When polar Pca2₁ ZrO2 containing Ca on 3.12% of cation sites together with compensating O-site vacancies on 1.56% of O sites ((001) film, εxx = εyy = +3%, single SQS cell (Zr31CaO63), lowest unconstrained switching pathway found, 32 f.u. switched) is calculated with LDA (remark: not checked against measurements; the path passes a structure below both polar states; its saddle is one of uniform reversal), the polarisation switching barrier is 13.1 meV per formula unit.